Simulation summary

Formula, System, Theory, Remark, Result
Tm-doped polar orthorhombic ZrO2 (Pca2₁) with Tm on 6.25% of cation sites and charge-compensating vacancies on 1.56% of O sites, "fully relaxed (zero stress), one Zr30Tm2O63 SQS realization, single ferroelectric domain, Voigt axes 1 ∥ long lattice vector and 3 ∥ P counted from fluorite", DFT (PBEsol), not checked against measurements, elastic stiffness C44 76 GPa; elastic stiffness C55 73 GPa; elastic stiffness C66 107 GPa
zinc-blende aluminum monophosphide, Pt(Al), HSE06 hybrid DFT, -, "nearest-neighbour distance d_NN of Pt (neighbour: P), charge -2 2.34 angstrom; magnitude of the Pt displacement from its lattice site for defect charge -2 0.09 angstrom"